Simulation summary

## Sc2TiN3 (space group P-3m1, No. 164), element: Ti
r2SCAN, harmonic results
square root of the one-axis MSD of titanium atoms at 298 K calculated with the r²SCAN functional: 0.059 Å